{"compound": "MgAg8Sn2", "space_group": "P-1", "system": "C_i^× center, 33-atom cell", "method": "r²SCAN", "DOS near E_F (about ±0.4 eV) [states/eV per atom]": 0.276}
{"compound": "Co3Pt2NiSi3", "space_group": "P3m1", "method": "PBEsol", "calculated VBM–CBM gap [eV]": 0.0}
{"compound": "orthorhombic MgSiN2", "space_group": "Pna21", "system": "Co substituting for Si, 1 in 8", "method": "HSE06", "a-axis length [Å]": 5.312, "b-axis lattice constant [Å]": 6.456, "c-axis length [Å]": 5.005, "average nearest-neighbor distance at the 4-coordinate dopant site [Å]": 1.864, "atomic volume change ΔΩ/Ω_0 [%]": 1.491}
{"compound": "BaMgAuZn(11-20) surface", "space_group": "R3m", "system": "7.0 Å film", "method": "mBEEF", "remark": "doubtful", "DOS near E_F (about ±0.2 eV) [states/eV per atom]": 0.591}
{"compound": "RhPd2Cu5(100) surface", "space_group": "I4/mmm", "system": "3.8 Å film", "method": "PBEsol", "workfunction [eV]": 5.0}
{"compound": "MgZr3N", "space_group": "Cmcm", "method": "r²SCAN", "DOS near E_F (about ±0.4 eV) [states/eV per atom]": 0.603}
{"compound": "K2AgAuTe2(11-20) surface", "space_group": "P-6m2", "system": "4.7 Å film", "method": "HSE06", "calculated VBM–CBM gap [eV]": 2.5}
{"compound": "Rh2In5", "space_group": "C2/m", "system": "V_In^× center (12-fold site), 28-atom cell, Rh-rich", "method": "r²SCAN", "E_f [eV]": 0.3}
{"compound": "YScO4(010) surface", "space_group": "Cm", "system": "7.1 Å film", "method": "HISS", "calculated VBM–CBM gap [eV]": 4.8}
{"compound": "Sc2MnRh3(100) surface", "space_group": "Cmmm", "system": "4.4 Å film", "method": "HSEsol", "DOS near E_F (about ±0.2 eV) [states/eV per atom]": 0.351, "spin polarization near the Fermi level [%]": -23.49, "highest spin moment of any atom [μ_B]": 4.450}
{"compound": "V5Cr4Ni(110) surface", "space_group": "P4/mmm", "system": "6.1 Å film", "method": "HSE06", "DOS near E_F (about ±0.2 eV) [states/eV per atom]": 0.715}
{"compound": "Ca5MnP4(010) surface", "space_group": "Cm", "system": "6.1 Å film", "method": "r²SCAN", "remark": "not the ground state", "highest spin moment of any atom [μ_B]": 4.044}
{"compound": "MoSi3C4(010) surface", "space_group": "Cm", "system": "7.7 Å film", "method": "r²SCAN", "workfunction [eV]": 4.6}
{"compound": "Ti2Co7", "space_group": "Fmmm", "system": "(001) surface, 5.8 Å film", "method": "SevenNet-l3i5 (machine-learned potential)", "surface formation energy [J/m2]": 2.2}
{"compound": "LiCrGe2O6(001) surface", "space_group": "C2/c", "system": "10.2 Å film", "method": "PBEsol", "magnetization M [μB/atom]": 0.3}
{"compound": "SrMn2F6(010) surface", "space_group": "C2/m", "system": "6.1 Å film", "method": "PBEsol", "remark": "not the ground state", "surface formation energy [J/m2]": 0.4}
{"compound": "NiAs-type AlP", "space_group": "P63/mmc", "system": "(10-10) surface, 15.5 Å film", "method": "HSE06", "DOS near E_F (about ±0.2 eV) [states/eV per atom]": 0.110}
{"compound": "Be3HgTe2S2", "space_group": "Cmm2", "method": "PBEsol", "harmonic mean of the directional hole effective masses [mₑ]": 0.228, "Voigt–Reuss–Hill shear modulus [GPa]": 31.68, "Hill-averaged Young's modulus [GPa]": 81.89, "ω_max(Γ) of the simulation cell [cm⁻¹]": 529.7, "ΔE_mix vs. P-43m Be3HgTe4 and P-43m Be3HgS4 [meV atom⁻¹]": 72.17, "isotropic Poisson ratio (VRH)": 0.292}
{"compound": "Zr3NbN3(110) surface", "space_group": "Cmcm", "system": "12.6 Å film", "method": "HSE06", "workfunction [eV]": 3.0}
{"compound": "Ru2CuO6", "space_group": "P42/mnm", "method": "HSE06", "DOS near E_F (about ±0.4 eV) [states/eV per atom]": 0.408}
{"compound": "Ti3Fe8Pt", "space_group": "P3m1", "system": "neutral Fe vacancy (site 2 of 4), 36-atom cell, from the pure elements", "method": "r²SCAN", "remark": "doubtful", "E_f [eV]": 0.9}
{"compound": "CaZn11", "space_group": "I41/amd", "system": "Cd_Zn center (site 1 of 3), 1 in 22", "method": "r2SCAN-L", "DOS near E_F (about ±0.4 eV) [states/eV per atom]": 0.198}
{"compound": "Ca3TaNb3N8", "space_group": "R-3m", "method": "PET-MAD-S 1.6 (machine-learned potential)", "formation enthalpy [eV atom⁻¹]": -1.4}
{"compound": "LaY2ScP4", "space_group": "P2/m", "system": "V_Sc^× center, 32-atom cell", "method": "HSE06", "DOS near E_F (about ±0.4 eV) [states/eV per atom]": 0.279}